First-principles data

Zn3PdSr2Ge4 (space group #115) by DFT (r2SCAN) -> worst-axis ρ0λ 37.9 ×10⁻¹⁶ Ω m²